| Crystal | Case | Method | Quadrupole coupling eQVzz/h of ⁶⁹Ga [MHz] | Net spin on the atom (in its Voronoi cell) [electrons] |
|---|---|---|---|---|
| hexagonal GaN | Hᵢ-Nᵢ pair, charge +1, spin 1/2, about C1 symmetry, nucleus: Ga with 4 N at 1.91 to 1.92 Å, 1.91 Å from the atom with the most spin | PBEsol on HSE06 geometries | 19.5 | -0.001 |